| formula | space group | method | DOS within ~0.2 eV of E_F [states/eV per atom] |
|---|---|---|---|
| tetragonal Ni2YLaO6 | P4/mmm | PBE | 0.239 |